Q: What does vdW-DF-cx give for iodine at the tellurium position (next to 3 Cu and 1 Sn) in Cu₂SnTe₃ [Cm] (on 1 of 15 sublattice sites)?
A: The density of electronic states g(E) within roughly 0.4 eV on either side of the Fermi level is 0.290 states/eV per atom.

Q: What does r2SCAN+D4 give for Cu₅Si [P-62m]?
A: The density of electronic states g(E) within roughly 0.4 eV on either side of the Fermi level is 0.308 states/eV per atom.

Task: estimate the r²SCAN result for MgAuIn [P-62m].
Answer: density of electronic states g(E) within roughly 0.4 eV on either side of the Fermi level 0.296 states/eV per atom

Q: What does HSE06 give for ordered NbW₀.₅Mo₀.₅ [P4/mmm]?
A: The density of electronic states g(E) within roughly 0.4 eV on either side of the Fermi level is 0.591 states/eV per atom.